formula	space group	case	method	remark	surface energy [J/m²]	observed
Au	R-3m	(0001) surface, 21.4 Å film	PBEsol+D3(BJ)	doubtful: it includes the strain energy of another functional's geometry	1.71	Au (Fm-3m): mean surface energy 1.39 J/m² (polycrystal)
Nb2TiMoC4	I-4m2, No. 119	(100) surface plane, slab thickness = 6.6 Å	hybrid DFT (HSE06)	doubtful: it includes the strain energy of another functional's geometry	1.55	-
NiHfAs2	Pnma, No. 62	(001) surface plane, slab thickness = 19.4 Å	DFT (r2SCAN)	-	1.30	-
TiRh2	Cmmm, No. 65	(100) surface plane, slab thickness = 7.6 Å	r²SCAN+SOC	doubtful: it includes the strain energy of another functional's geometry	2.57	-
Bi2O2Se	C2/c, No. 15	(100) surface plane, slab thickness = 12.4 Å	DFT (r2SCAN)	-	0.20	-
TaIr2	Cmmm, No. 65	(010) surface plane, slab thickness = 18.0 Å	DFT-PBEsol	-	3.35	-
Mn2PtPd	Pmmm, No. 47	(110) surface plane, slab thickness = 8.9 Å	MS1	not the ground state; doubtful: it includes the strain energy of another functional's geometry	1.52	-
Y2InN	Cmcm, No. 63	(001) surface plane, slab thickness = 9.6 Å	DFT-PBEsol	-	1.04	-
La3GeN	P4/mbm, No. 127	(100) surface plane, slab thickness = 7.0 Å	r²SCAN-L	doubtful: it includes the strain energy of another functional's geometry	0.72	-
PbSbO2I	Cmcm, No. 63	(100) surface plane, slab thickness = 8.6 Å	MACE-MPA-0 (machine-learned potential)	-	0.36	-
RuRh4Pt4	I4/mmm, No. 139	(100) surface plane, slab thickness = 12.2 Å	PET-OMat-S (machine-learned potential)	-	2.19	-
VPt5Ni6	Immm, No. 71	(001) surface plane, slab thickness = 5.6 Å	DFT-PBEsol	-	2.26	-
TiMoSi	Pnma, No. 62	(001) surface plane, slab thickness = 12.0 Å	hybrid DFT (HSE06)	doubtful: it includes the strain energy of another functional's geometry	2.70	-
LaScGa2	Fm-3m, No. 225	(110) surface plane, slab thickness = 12.5 Å	PET-OMat-S (machine-learned potential)	-	0.89	-
V3Cr5	P4/mmm	(110) surface, 6.1 Å film	HISS	doubtful: it includes the strain energy of another functional's geometry	3.73	-
CoAs2O6	P-31m, No. 162	(10-11) surface plane, slab thickness = 12.1 Å	SevenNet-l3i5 (machine-learned potential)	not the ground state	0.68	-
Rh5Cu	C2/m, No. 12	(010) surface plane, slab thickness = 3.8 Å	DFT (r2SCAN)	-	2.45	-
Co2Pt3Cu	P4/mmm, No. 123	(101) surface plane, slab thickness = 7.8 Å	hybrid DFT (HSE06)	doubtful: it includes the strain energy of another functional's geometry	1.85	-
KHBr2	I4/mcm, No. 140	(100) surface plane, slab thickness = 10.9 Å	PET-MAD-S 1.6 (machine-learned potential)	-	0.14	-
Fe2Pt2Ni5	C2/m, No. 12	(001) surface plane, slab thickness = 12.5 Å	DFT (r2SCAN)	-	1.70	-
MoCu5	P4/mmm	(110) surface, 5.4 Å film	DFT (r2SCAN)	-	2.13	-
YScRuAg	P4mm	(110) surface, 7.0 Å film	optB88-vdW	doubtful: it includes the strain energy of another functional's geometry	1.52	-
Sn2Ge3SeTe4	R3m	(11-20) surface, 6.4 Å film	rev-vdW-DF2	doubtful: it includes the strain energy of another functional's geometry	0.50	-
Ba2PtGa	R3m	(11-20) surface, 6.7 Å film	HISS	doubtful: it includes the strain energy of another functional's geometry	0.50	-
Ba2MgAs2	Cmc21	(100) surface, 9.1 Å film	r²SCAN+SOC	doubtful: it includes the strain energy of another functional's geometry	0.81	-
MgY2CoO6	R-3, No. 148	(11-20) surface plane, slab thickness = 5.4 Å	hybrid DFT (HSE06)	doubtful: it includes the strain energy of another functional's geometry	1.07	-
RhZn	Pm-3m, No. 221	(110) surface plane, slab thickness = 6.3 Å	DFT (r2SCAN)	-	1.92	-
Ag2TlAsS4	I222, No. 23	(100) surface plane, slab thickness = 10.0 Å	PET-MAD-S 1.6 (machine-learned potential)	-	0.20	-
B2 PtAl	-	(110) surface plane, slab thickness = 4.3 Å	PET-OMat-S (machine-learned potential)	-	1.07	-
NiAs-type AlP	-	(11-20) surface plane, slab thickness = 8.9 Å	hybrid DFT (HSE06)	doubtful: it includes the strain energy of another functional's geometry	1.05	-
CoPd2Ni5	Immm, No. 71	(001) surface plane, slab thickness = 15.0 Å	r²SCAN+rVV10	doubtful: it includes the strain energy of another functional's geometry	2.51	-
BaPtGa	P4/nmm, No. 129	(100) surface plane, slab thickness = 6.9 Å	rev-vdW-DF2	doubtful: it includes the strain energy of another functional's geometry	0.73	-